First-principles data

LaLuY₂O₆ (space group No. 6), ε = +1% along [100], all other strain components zero by HSE06 hybrid DFT => calculated E_g (direct) 5.498 eV
NaAgAl₂S₂Te₂ (space group No. 5) by DD-RSH-CAM => calculated E_g (direct) 3.229 eV
AgZnGaSe₃ (space group No. 8) by HISS+SOC => calculated E_g (direct) 1.502 eV
Ga₂Se₂Te (space group No. 109) by EV93 => calculated E_g (direct) 2.202 eV